Simulation summary

BLYP gives Ti$_3$VSi$_8$ (space group Amm2, No. 38) a volume per atom of 15.1 Å^3/atom.
r²SCAN0 predicts that YAlN$_2$ (space group P$\bar{6}$m2, No. 187) has a calculated VBM–CBM gap of 2.35 eV.
Experiment gives unstrained SiO2 (phase not stated) a band gap of 9.0 eV (300 K). LDA gives low cristobalite (SiO$_2$) (+1.5% equibiaxial strain in (001)) a calculated VBM–CBM gap of 5.30 eV.
In experiments on GeO2 (P42/mnm), a = 4.403, c = 2.865 Å (rutile) and the density is 6.2777 g/cm³ (rutile, 298 K, X-ray density). PBE predicts that rutile GeO2 (space group P42/mnm) has an a-axis lattice constant of 4.486 Å, a unit-cell edge length c of 2.908 Å, a mass density of 5.937 g/cm³, an average nearest-neighbor distance of 1.901 Å, a minimum first-shell coordination distance d$_{min}$ of O of 1.901 Å and a longest O bond length in the first coordination shell of 1.948 Å.
SevenNet-0 (machine-learned potential) gives TaCd$_3$ (space group Pm$\bar{3}$m, No. 221) a volume per atom of 20.1 Å^3/atom.
PBE gives ZnGePAs (space group I2$_1$2$_1$2$_1$, No. 24) (ε = +2% along [010], all other strain components zero) a calculated VBM–CBM gap of 0.41 eV.
PET-OMAD-S (machine-learned potential) gives ZrCd2 (space group I4/mmm) a volume per atom of 20.3 Å^3/atom.
r2SCAN gives W$_3$Ge$_2$Si$_4$ (space group Fmm2, No. 42) (-1.6% equibiaxial strain in (010)) a longest Si bond length in the first coordination shell of 2.688 Å and a lattice strain Δd/d$_0$ of the (010) planes of 0.550 %.